formula	system	functional	remark	highest stable charge [e]	lowest stable charge [e]
Si	Fe_{i}	HSE06	shallow levels aren't counted	1	0
baddeleyite-type HfO2	Sn_{Hf}–W_{Hf} center	HSE06	shallow levels aren't counted	2	-3
GaN (gallium nitride)	C_{N}–Zn_{Ga} center	HSE06	shallow levels aren't counted	4	-2
4H-SiC	N_{C}–S_{C} center	HSE06	shallow levels aren't counted	3	0